DFT results

With r2SCAN+rVV10 with HSE06 band edges, we obtain for Mo0.75W0.25Te2 on WTeS (remark: this method failed a lab check: barrier for holes) a valence band offset (WTeS relative to Mo0.75W0.25Te2) of -0.946 eV.
With r2SCAN+rVV10 with HSE06 band edges, we obtain for a WSi2N4/WSe2 heterobilayer (remark: this method failed a lab check: barrier for holes) a valence band offset (WSe2 relative to WSi2N4) of 0.492 eV.